[DD-r2SCAN] monoclinic hafnium oxide, Cd-for-Hf substitution (Cd_Hf), net spin 1 μB at charge +1 and 0 μB at charge 0 (remark: the same atoms are lower as another defect; such values missed their lab check): PL band width W(0 K) for electron capture by the +1 state = 0.55 eV